First-principles data

With LAK on r²SCAN geometries, we obtain for an O atom (bonded to 1 In and 2 Ga at 1.80 to 2.20 Å) in amorphous indium gallium zinc oxide with an atomic ratio of In:Ga:Zn = 2:3:1 (defect-free, quenched sample 8) (remark: such values missed their lab check; a learned potential made the glass) a quadrupole coupling C_Q of ¹⁷O of 5.00 MHz. Calculations on an O atom (bonded to 4 In; 2.98 Å from the defect) at an O vacancy (charge 0; the missing O was bonded to 3 In; nearest metals In at 1.7 Å, In at 2.3 Å, In at 2.5 Å, In at 3.0 Å and In at 3.2 Å) in non-crystalline In-Zn oxide of metal composition In:Zn = 2:1 with HSE06 on r²SCAN geometries (remark: such values missed their lab check; a learned potential made the glass; the structure isn't a minimum in HSE06) yield a quadrupole coupling C_Q of ¹⁷O of -2.65 MHz. Calculations on an O atom (bonded to 4 In; 3.59 Å from the defect) at an O vacancy (charge +2; the missing O was bonded to 4 In; nearest metals In at 2.1 Å, In at 2.2 Å, In at 2.5 Å, In at 2.6 Å and Zn at 3.4 Å) in amorphous indium gallium zinc oxide with an atomic ratio of In:Ga:Zn = 10:1:1 with HSE06 on r²SCAN geometries (remark: such values missed their lab check; a learned potential made the glass) yield a quadrupole coupling C_Q of ¹⁷O of 2.69 MHz. With HSE06 on r²SCAN geometries, we obtain for an O atom (bonded to 4 In; 2.91 Å from the defect) at interstitial H (charge -1; as a hydroxyl; nearest metals In at 2.5 Å, In at 2.6 Å, In at 2.7 Å, In at 2.8 Å and In at 2.9 Å) in a-In2O3 (remark: such values missed their lab check; a learned potential made the glass; it may ionize in a larger cell; metals trap two of the electrons, and in HSE06 such forms are almost never as stable as charge +1; includes a lasting rearrangement of the glass) a quadrupole coupling C_Q of ¹⁷O of 1.84 MHz. With r2SCAN, we obtain for an O atom (bonded to 2 Ga and 2 Zn; 3.57 Å from the defect) at an O vacancy with one H 2.6 Å away (charge -1; as H on metal; the missing O was bonded to 4 Zn; the metals nearest to the vacant site are Zn at 1.5 Å, Zn at 1.6 Å, Zn at 1.8 Å, Zn at 2.1 Å and Zn at 3.5 Å) in amorphous Ga-Zn oxide (Ga:Zn = 1:2) (remark: such values missed their lab check; a learned potential made the glass; metals trap two of the electrons, and in HSE06 such forms are almost never as stable as charge +1) a quadrupole coupling C_Q of ¹⁷O of -3.40 MHz and a field-gradient asymmetry η of 0.29. With HSE06 on r²SCAN geometries, we obtain for an O atom (bonded to 2 In and 2 Zn; 3.85 Å from the defect) at interstitial H (charge -1; as H on metal; nearest metals Zn at 1.6 Å, Zn at 1.9 Å, Zn at 2.7 Å, Ga at 2.9 Å and Zn at 3.3 Å) in amorphous indium gallium zinc oxide with an atomic ratio of In:Ga:Zn = 1:3:6 (remark: such values missed their lab check; a learned potential made the glass; usually not the lowest form at this charge; includes a lasting rearrangement of the glass; the sign means little, as η is near 1) a quadrupole coupling C_Q of ¹⁷O of -1.98 MHz. Calculations on an O atom (bonded to 2 Ga and 1 Zn at 1.82 to 2.20 Å) in non-crystalline Ga-Zn oxide of metal composition Ga:Zn = 2:1 (defect-free, quenched sample 3) with r²SCAN with semicore states (remark: such values missed their lab check; a learned potential made the glass) yield a quadrupole coupling C_Q of ¹⁷O of 4.45 MHz. With HSE06 on r²SCAN geometries, we obtain for an O atom (bonded to 1 In and 3 Zn; 3.04 Å from the defect) at an O vacancy holding one H (charge +1; as H on metal; the missing O was bonded to 1 In and 2 Zn; nearest metals Zn at 1.9 Å, Zn at 2.0 Å, In at 2.1 Å, In at 3.3 Å and Ga at 3.4 Å) in amorphous indium gallium zinc oxide with an atomic ratio of In:Ga:Zn = 3:1:2 (remark: such values missed their lab check; a learned potential made the glass) a quadrupole coupling C_Q of ¹⁷O of 2.99 MHz.